First-principles data

r2SCAN+rVV10 gives La6OsPt2Cl3 [C2/m] a number of electrons in occupied 5d states per Pt atom of 8.8, a DOS-weighted average of E − EF over occupied Pt 5d states of -3.96 eV, a number of electrons in occupied 3p states per Cl atom of 5.4 and a DOS-weighted average of E − EF over occupied Cl 3p states of -6.46 eV.

r²SCAN gives the iron gallium germanide FeGaGe [Fddd, orthorhombic] a number of electrons in occupied 3d states per Fe atom of 6.9, a DOS-weighted average of E − EF over occupied Fe 3d states of -2.68 eV, a number of electrons in occupied 4s states per Ga atom of 1.2, a DOS-weighted average of E − EF over occupied Ga 4s states of -6.37 eV, a number of electrons in occupied 4p states per Ga atom of 2.1 and a DOS-weighted average of E − EF over occupied Ga 4p states of -4.48 eV.

r2SCAN+rVV10 predicts that Ba3Sb2O [Cmcm, orthorhombic] has a number of electrons in occupied 5p states per Ba atom of 5.9, an occupied Ba 5p band center relative to the valence band maximum of -13.57 eV, a number of electrons in occupied 5s states per Sb atom of 1.8, an occupied Sb 5s band center relative to the valence band maximum of -8.58 eV, a number of electrons in occupied 5p states per Sb atom of 4.4 and an occupied Sb 5p band center relative to the valence band maximum of -1.67 eV.

r2SCAN+rVV10 gives Sr3Rh2Pd2Sb4 [P-3m1] a number of electrons in occupied 4d states per Rh atom of 8.6, a DOS-weighted average of E − EF over occupied Rh 4d states of -2.29 eV, a number of electrons in occupied 4d states per Pd atom of 9.5, a DOS-weighted average of E − EF over occupied Pd 4d states of -2.78 eV, a number of electrons in occupied 5s states per Sb atom of 1.6 and a DOS-weighted average of E − EF over occupied Sb 5s states of -9.54 eV.

r²SCAN gives HfZrTiNi2Pd2As4 [Pm, monoclinic] a number of electrons in occupied 5d states per Hf atom of 3.1, a DOS-weighted average of E − EF over occupied Hf 5d states of -3.29 eV, a number of electrons in occupied 4d states per Zr atom of 3.1, a DOS-weighted average of E − EF over occupied Zr 4d states of -3.17 eV, a number of electrons in occupied 3d states per Ti atom of 2.9 and a DOS-weighted average of E − EF over occupied Ti 3d states of -2.32 eV.

r2SCAN+rVV10 predicts that the rubidium barium vanadium selenide RbBaVSe4 [P2_1/m, monoclinic] has a number of electrons in occupied 4p states per Rb atom of 6.0, an occupied Rb 4p band center relative to the valence band maximum of -10.42 eV, a number of electrons in occupied 5p states per Ba atom of 6.0, an occupied Ba 5p band center relative to the valence band maximum of -12.50 eV, a number of electrons in occupied 3d states per V atom of 3.8 and an occupied V 3d band center relative to the valence band maximum of -2.26 eV.

r²SCAN predicts that TaVMn2 intermetallic [Pmma, orthorhombic] has a number of electrons in occupied 5d states per Ta atom of 4.1, a DOS-weighted average of E − EF over occupied Ta 5d states of -2.96 eV, a number of electrons in occupied 3d states per V atom of 3.9, a DOS-weighted average of E − EF over occupied V 3d states of -2.19 eV, a number of electrons in occupied 3d states per Mn atom of 5.9 and a DOS-weighted average of E − EF over occupied Mn 3d states of -2.31 eV.

r2SCAN+rVV10 predicts that PaHTeBr [R3m, rhombohedral] has a number of electrons in occupied 5s states per Te atom of 1.7, a DOS-weighted average of E − EF over occupied Te 5s states of -11.08 eV, a number of electrons in occupied 5p states per Te atom of 4.1, a DOS-weighted average of E − EF over occupied Te 5p states of -2.55 eV, a number of electrons in occupied 4p states per Br atom of 5.1 and a DOS-weighted average of E − EF over occupied Br 4p states of -5.16 eV.

r²SCAN predicts that Pt2Ag5Au5 intermetallic [C2/m, monoclinic] has a number of electrons in occupied 5d states per Pt atom of 9.3, a DOS-weighted average of E − EF over occupied Pt 5d states of -2.29 eV, a number of electrons in occupied 4d states per Ag atom of 9.9, a DOS-weighted average of E − EF over occupied Ag 4d states of -4.48 eV, a number of electrons in occupied 5d states per Au atom of 9.8 and a DOS-weighted average of E − EF over occupied Au 5d states of -4.22 eV.

r²SCAN gives LiYPt2Ga2 [P-3m1] a number of electrons in occupied 4d states per Y atom of 1.9, a DOS-weighted average of E − EF over occupied Y 4d states of -2.78 eV, a number of electrons in occupied 5d states per Pt atom of 9.0, a DOS-weighted average of E − EF over occupied Pt 5d states of -3.61 eV, a number of electrons in occupied 4s states per Ga atom of 1.2 and a DOS-weighted average of E − EF over occupied Ga 4s states of -6.83 eV.

r²SCAN predicts that Fe14CoNi [Cmmm] has a number of electrons in occupied 3d states per Fe atom of 6.8, a DOS-weighted average of E − EF over occupied Fe 3d states of -2.44 eV, a number of electrons in occupied 3d states per Co atom of 7.8, a DOS-weighted average of E − EF over occupied Co 3d states of -2.61 eV, a number of electrons in occupied 3d states per Ni atom of 8.7 and a DOS-weighted average of E − EF over occupied Ni 3d states of -3.04 eV.

r²SCAN predicts that the barium indium aluminum oxide Ba3InAl2O8 [C2/m, monoclinic] has a number of electrons in occupied 5p states per Ba atom of 5.9, an occupied Ba 5p band center relative to the valence band maximum of -10.37 eV, a number of electrons in occupied 5s states per In atom of 0.5, an occupied In 5s band center relative to the valence band maximum of -5.20 eV, a number of electrons in occupied 5p states per In atom of 0.8 and an occupied In 5p band center relative to the valence band maximum of -3.14 eV.